Calculations on MnNi2 in Cmmm, #65 with DFT-r2SCAN yield an E_form of -0.19 eV per atom.
Calculations on Al2CaO4-II with DFT-r2SCAN yield an E_form of -3.32 eV per atom. In experiments on it, the formation enthalpy is -2327 kJ/mol (298 K).
With DFT-r2SCAN, we obtain for Fe5Ga3Ge2 in P4/mmm (no spin) an E_form of 0.23 eV per atom.
With r2SCAN+U, we obtain for Cl2Mg3O10Se4 in C2/m, #12 an E_form of -1.61 eV per atom.
With DFT-HSE06, we obtain for CaO12Sr3Ti4 in Im-3m, #229 an E_form of -3.26 eV per atom.
Calculations on BaMg3Zn2 in P6/mmm, #191 with DFT-r2SCAN yield an E_form of -0.13 eV per atom.